Calculated properties

Compound, Symmetry, Theory, Result
AgLuF4, I41/amd, r2SCAN+rVV10, calculated density 7.38 g/cc; E_coh 5.18 eV per atom
Li4Ni3O11W2, "P1, #1", r2SCAN+U, calculated minimum vertical gap between the valence and conduction bands 3.14 eV